- freestanding (100)-oriented tetragonal Hf0.5Zr0.5O2 (P42/nmc) thin film with a thickness of 8 cation layers, indexed on a 3.6 × 3.6 × 5.2 Å cell, Hf and Zr in alternate planes, with 1 HF taken up on each face per 37 Å² cell: PBEsol on r²SCAN+rVV10 geometries (remark: not checked against measurements; it may have no barrier to the lower form; sensitive to the arrangement of H; only metastable) magnitude of the difference between its faces' vacuum levels 0.00 eV